DFT results

## zirconium nitride (ZrN) (I4/mmm, tetragonal), biaxially strained by +3% in the (001) plane
GGA-PBE results
a: 3.348 Å
lattice parameter c: 4.541 Å

## Ge3Si (P63mc, hexagonal)
GGA-PBEsol results
a: 3.956 Å
lattice parameter c: 12.96 Å

## 1T-NiTe2 (P-3m1)
GGA-PBEsol results
a: 3.828 Å
lattice parameter c: 5.151 Å
theoretical density: 7.976 g/cm3
average nearest-neighbor distance: 2.563 Å
minimum nearest-neighbour distance: 2.563 Å
experiment: a = 3.869, c = 5.308 Å (melonite, cadmium iodide type), density = 7.575 g/cm³ (hexagonal, 300 K)

## LiNbO3-type ZnGeO3 (R3c)
GGA-PBE results
a: 5.091 Å
lattice parameter c: 13.26 Å
theoretical density: 6.224 g/cm3
average nearest-neighbor distance: 1.918 Å
minimum nearest-neighbour distance: 1.897 Å

## CdB2HfO6 (R-3), Bi substituting for Cd, 1 in 4
GGA-PBEsol results
a: 4.945 Å
lattice parameter c: 15.88 Å
average bond length at the dopant site (6 nearest neighbors): 2.408 Å
ΔV/V (per-atom volumes): 3.926 %

## Cd2Zn3S5 (R3m), Sb substituting for S (site 1 of 5), 6.67% Sb
GGA-PBE results
a: 3.983 Å
lattice parameter c: 50.15 Å
average bond length at the dopant site (4 nearest neighbors): 2.684 Å
ΔV/V (per-atom volumes): 2.301 %

## SnGe2SeTe2 (P3m1), I substituting for Te (3-fold site), 1 in 8
GGA-PBEsol results
a: 4.178 Å
lattice parameter c: 10.61 Å
average bond length at the dopant site (3 nearest neighbors): 3.042 Å
ΔV/V (per-atom volumes): 0.866 %

## InGa2As3 (P3m1, trigonal)
GGA-PBEsol results
a: 4.114 Å
lattice parameter c: 10.11 Å
theoretical density: 5.368 g/cm3
average nearest-neighbor distance: 2.488 Å
minimum nearest-neighbour distance: 2.457 Å

## CdZnO2 (P3m1, trigonal), substitutional cobalt on the zinc site, 1 of 9 replaced
GGA-PBEsol results
a: 3.374 Å
lattice parameter c: 5.643 Å
average bond length at the dopant site (4 nearest neighbors): 1.949 Å
ΔV/V (per-atom volumes): -0.220 %

## HZO (HfZrO4) (P21/c, monoclinic)
GGA-PBEsol results
a: 5.807 Å
unit-cell edge length b: 4.832 Å
lattice parameter c: 5.806 Å

## Y3Sc4N7 (R3m, rhombohedral)
r2SCAN meta-GGA results
a: 3.306 Å
lattice parameter c: 56.66 Å

## α-molybdenum diboride (P6/mmm, hexagonal), substitutional sulfur on the boron site, 1 of 16 replaced
r2SCAN meta-GGA results
a: 3.049 Å
ΔV/V (per-atom volumes): 15.11 %